First-principles data

r²SCAN gives Pt$_2$IrLa$_4$ in C2/m a bulk modulus −V(∂P/∂V) of 39.3 GPa and a universal anisotropy of 1.4.